Rhodium incorporated on the silicon sublattice in 3C-SiC (3C polytype, charge state -1, S = 1, approximately Cs symmetry) was studied in PBEsol on HSE06 geometries (remark: the ground state is unsure), where its net unpaired spin on all carbon atoms combined equals 0.77 electrons, its net unpaired spin on all rhodium atoms combined equals 0.27 electrons and its net unpaired spin on all silicon atoms combined equals 0.97 electrons.

Within hybrid DFT (HSE06), a substitutional zinc dopant in C [#227] (+1 charge state, S = 3/2, nearly tetrahedral (Td) symmetry) is found to have a net unpaired spin on all carbon atoms combined of 2.66 electrons and a net unpaired spin on all zinc atoms combined of 0.34 electrons.